First-principles data

crystal  space group  system  functional  dilatation ΔV/V [%]
ordered Ge1.5Si0.5C  P3m1, no. 156  external pressure of 2 GPa  r2SCAN+rVV10  -2.751
FeMnO3  R3c, no. 161  external pressure of 6 GPa  DFT-PBEsol  -10.59